Calculated properties

Calculations on gaseous C6F5 (name: pentafluorophenyl radical) with G0W0@ωB97X-D3(BJ)//ωB97X-D3(BJ) (remark: not checked against measurements) yield a negative of the energy of occupied level 19 relative to vacuum, counted from the highest, degenerate levels grouped of 25.3 eV, a negative of the energy of occupied level 20 relative to vacuum, counted from the highest, degenerate levels grouped of 28.5 eV and a negative of the energy of occupied level 21 relative to vacuum, counted from the highest, degenerate levels grouped of 39.2 eV.

With G0W0@ωB97X-D3(BJ)//ωB97X-D3(BJ), we obtain for gaseous HfCp2F (name: bis(cyclopentadienyl)fluorohafnium) (remark: not checked against measurements) a negative of the energy of occupied level 19 relative to vacuum, counted from the highest, degenerate levels grouped of 38.7 eV.